First-principles data

r2SCAN+rVV10 predicts that the reaction O-H* + Co(acac)2 → O-Co(acac)* + Hacac (first ligand exchange) on α-cristobalite SiO2(101) with 4.9 single silanols per nm² (1.63 nm² cell) (remark: not checked against measurements; a structure isn't fully relaxed) has an E<sub>ads</sub> of the unreacted molecule (negative = bound) of -1.34 eV, a reaction energy ΔE, separated reactants → separated products of 0.25 eV, an energy change from the separated reactants to the separated products, at the energetically preferred site found of -0.05 eV and a reaction energy ΔE, separated reactants → adsorbed products (before desorption) of -0.92 eV.